Simulation summary

corundum aluminum(III) oxide, Al-vacancy-assisted migration of Al-site Si, q = -2 / DFT-r2SCAN (remark: this method missed its lab check) / diffusion barrier in the (0 0 1) plane: 2.32 eV
gallium monophosphide, diffusion of interstitial Ru, q = 0, unpaired electrons: 2 / DFT-HSE06 / ΔE<sub>m</sub> for 3D migration: 0.91 eV
GeO2, Ag migration by the interstitial mechanism, rutile, charge +2, unpaired electrons: 1 / RPA+ on HSE06's orbitals (remark: this method missed its lab check) / [0 0 1] migration barrier: 0.32 eV
indium monophosphide, P-vacancy-assisted migration of P-site Se, q = 0 / DFT-r2SCAN / ΔE<sub>m</sub> for 3D migration: 2.21 eV / peak energy of the highest guest-atom jump: 1.81 eV
zinc-blende boron monoarsenide, diffusion of interstitial Al, q = +3 / DFT-HSE06 (remark: this method missed its lab check) / ΔE<sub>m</sub> for three-dimensional migration: 2.16 eV
zinc-blende ZnS, diffusion of interstitial Cl, q = +1 / RPA+ on r2SCAN's orbitals (remark: this method missed its lab check) / ΔE<sub>m</sub> for three-dimensional migration: 0.76 eV
ZrSiO4 in I41/amd, Al migration by the interstitial mechanism, zircon-type, charge +3 / DFT-r2SCAN / [0 0 1] migration barrier: 0.51 eV / three-dimensional diffusion barrier (upper limit): 2.09 eV
MgO, F migration by the vacancy mechanism, rock-salt, on O's site, paired with a vacancy of O, charge +3 / RPA+ on HSE06's orbitals (remark: The guest and the vacancy have formal charges of one sign, so they may repel, and be kept together only by the definition; this method missed its lab check) / ΔE<sub>m</sub> for three-dimensional migration: 1.56 eV
monoclinic hafnium(IV) oxide, O-vacancy-assisted migration of O-site C, q = 0 / DFT-HSE06 / [0 1 0] migration barrier: 2.75 eV / peak energy of the highest guest-atom jump: 2.75 eV
rock-salt magnesium monosulfide, Mg vacancy migration, q = -2 / RPA+ on r2SCAN's orbitals (remark: not checked against measurements) / E<sub>m</sub> (shortest jump, 3.68 Å): 1.20 eV
cadmium(II) telluride, diffusion of interstitial Ti, q = +2, unpaired electrons: 2 / DFT-r2SCAN / ΔE<sub>m</sub> for 3D migration: 0.70 eV
germanium, diffusion of interstitial Mo, q = +1, unpaired electrons: 1 / DFT-r2SCAN (remark: The search reached its limit of time before it had tried every likely hop, so a lower path is likelier than usual; The program warned of excitonic_instability at the lowest form or on the highest hop, so an electronic state may not be the lowest; If the spin changes on the way, to 3 unpaired electrons, the barrier in r2SCAN could be as low as 0.68 eV; If the spin changes on the way, to 5 unpaired electrons, the barrier in r2SCAN in the smaller cell could be as low as 0.83 eV) / ΔE<sub>m</sub> for three-dimensional migration: 1.00 eV
4H-carborundum, Si-vacancy-assisted migration of Si-site Se, q = +1, unpaired electrons: 1 / DFT-HSE06 / migration energy in the (0 0 1) plane: 6.51 eV / peak energy of the highest guest-atom jump: 6.36 eV
tetragonal strontium titanium trioxide, diffusion of interstitial Ca, q = +2 / DFT-HSE06 (remark: this method missed its lab check) / ΔE<sub>m</sub> for three-dimensional migration: 1.32 eV
ordered Ga<sub>0.75</sub>Al<sub>0.25</sub>N in Cm, No. 8, N vacancy migration, ion charge: -3, path: the easiest / HSE06 on a learned potential's paths / barrier height for migration: 2.72 eV
zinc-blende boron nitride, diffusion of interstitial Sb, q = +3 / DFT-r2SCAN (remark: r2SCAN's barrier changed by -0.38 eV from the smaller supercell to the larger, so it may not be converged in the cell's size) / ΔE<sub>m</sub> for 3D migration: 6.19 eV